Simulation summary

adsorbate-free GaN(10-10), ordered monolayer of the phosphonic acid C4H11O3P (R-PO(OH)2 → RPO3H* + H*, R = butyl, H* on a surface anion), 4.06 molecules per nm², 2 per cell by r2SCAN+rVV10 on rev-vdW-DF2 geometries (remark: this kind of calculation missed its lab check; such changes were mostly too negative; protons moved, so the layer isn't quite the equation's product) => change in work function on coating (the step in the vacuum level, with no band bending) 0.53 eV
unpassivated (10-10) face of wurtzite ZnO, ordered monolayer of the thiol C12H23F3S (R-SH → RS* + H*, R = 12,12,12-trifluorododecyl, H* on a surface anion), 3.98 molecules per nm², 2 per cell by rev-vdW-DF2 (remark: this kind of calculation missed its lab check; such changes were mostly too negative) => change in work function on coating (the step in the vacuum level, with no band bending) 0.75 eV